Calculated properties

Compound, Space group, System, Functional, Remark, Total spin moment m_s of the cell [Bohr magnetons], Maximum spin magnetic moment on a single atom [Bohr magnetons]
hexagonal Mg3ZnS4, "P-6m2, No. 187", "indium replacing zinc (In_Zn), substituted fraction x = 1/4", r2SCAN, "doubtful: the moment doesn't fit the electron count, so bands are partly filled on this k-mesh", 0.555, 0.172